## tetragonal barium titanate (space group P4mm), under biaxial strain of -2.4% in the (110) plane
r²SCAN results
remark: doubtful: two programs disagree under PBEsol
shortest bond length from Ti to its first coordination sphere: 1.851 Å
maximum distance from Ti to its first-shell neighbors: 2.163 Å